Formula & Symmetry & Theory & Remark & Ratio of bulk modulus to shear modulus & Longitudinal sound velocity v$_L$ [km s⁻¹] & Transverse speed of sound [km s⁻¹] & Mean sound velocity v$_m$ [km s⁻¹] & θ$_D$ [K] & κ$_{min}$ [W/m·K] \\
\hline
Sc2IrAl8 & P4/mmm & DFT-r2SCAN & metallic, and in good metals electrons carry most of the heat & 1.42 & 6.80 & 4.10 & 4.53 & 524 & 1.3 \\
TiCr$_4$La$_4$BaO$_{15}$ & Cmmm & r2SCAN+U & - & 1.68 & 7.23 & 4.17 & 4.63 & 604 & 1.7 \\
Bi$_6$HfO$_{16}$P$_2$ & C2 & DFT-r2SCAN & - & 2.14 & 3.47 & 1.86 & 2.08 & 256 & 0.68 \\
HoMn4Al8 & I4/mmm & DFT-r2SCAN & metallic, and in good metals electrons carry most of the heat & 1.16 & 6.48 & 4.10 & 4.51 & 540 & 1.3 \\